DFT results

At the transition-state theory on rev-vdW-DF2//r2SCAN+rVV10 (no better than guessing on published processes) level, the initial uptake of (2,4-dimethylpentadienyl)(ethylcyclopentadienyl)ruthenium after the inhibitor acetylacetone (enol) (100 Pa; a layer with a one-molecule gap in each cell wherever it stays) on clean Ru(0001) surface versus an a-SiO2 surface with 4.1 OH groups per nm² (precursor at 10 Pa) (remark: this method missed its lab check on sticking probabilities; first steps on ideal surfaces, not a film's selectivity; one patch of a glass that a learned potential made; the limits are for a further step that takes 1 s or no time; the slab has a lower form; this approach missed its lab check on selectivity; uptake on Ru(0001) may be too high; uptake on SiO2 is rough) shows a lower bound on log10 of the ratio of uptake rates, Ru(0001) to SiO2, at 150 °C of -0.7 and an upper limit of the log10 uptake-rate ratio Ru(0001)/SiO2 at 150 °C of 8.7.